Calculated properties

the gas-phase reaction Al(NEtMe)3 + H2O → Al(NEtMe)2(OH) + HNEtMe was studied in ωB97M(2)//PBE0-D3(BJ) (remark: not checked against measurements), where its reaction enthalpy at 298 K equals -53.8 kJ/mol. the gas-phase reaction SiH3Cl + NH3 → SiH3(NH2) + HCl was studied in ωB97M(2)//PBE0-D3(BJ), where its reaction enthalpy at 298 K equals 42.9 kJ/mol. the gas-phase reaction WF4 → WF3 + F was studied in rev-vdW-DF2//PBE0-D3(BJ), where its reaction enthalpy at 298 K equals 569.5 kJ/mol. the gas-phase ligand exchange MoO2Br2 + BH3 → MoH(O)2Br + BH2Br was studied in CCSD(T)//ωB97X-D3(BJ) (remark: not checked against measurements), where its reaction enthalpy at 298 K equals 47.3 kJ/mol.